Q: What does transition-state theory on ωB97M-V//r2SCAN+rVV10 give for the reaction O-H* + Mo(cht)(CO)3 → O-Mo(CO)3(cht·H)* (Mo(cht)(CO)3 = tricarbonyl(cycloheptatriene)molybdenum) at a full inhibitor layer of trimethoxy(propyl)silane (bound by Si(nPr)(OMe)3 + H* → SiC5H13O2* + CH4O; 2.8 per nm²), less one molecule per cell, on non-crystalline SiO2 with 4.1 surface OH groups per square nanometer (surface cell area 1.45 nm², p = 10 Pa) (remark: not checked against measurements; an unconfirmed saddle; one patch of a glass that a learned potential made; the slab has a lower form; with estimated vibrations)?
A: The log10 of the forward rate constant from the adsorbed state (s⁻¹) at 250 °C is -0.9.